First-principles data

compound	case	method	remark	lg(k/s⁻¹) for the reaction starting from the adsorbed state, 250 °C
amorphous HfO2 surface with an OH density of 6.7 nm⁻²	reaction [C6H4N3]* + Hf(NMe2)4 → NMe2* + [C6H4N3]Hf(NMe2)3* (Hf(NMe2)4 = tetrakis(dimethylamido)hafnium) at a full inhibitor layer of benzotriazole (bound by benzotriazole + OH* → C6H4N3* + H2O; 4.2 per nm²), 1.19 nm² surface unit cell, gas-phase pressure of 10 Pa	transition-state theory on optB88-vdW//r²SCAN+rVV10	not checked against measurements; from a constrained structure, not a true saddle; one patch of a glass that a learned potential made; with estimated vibrations	-16.1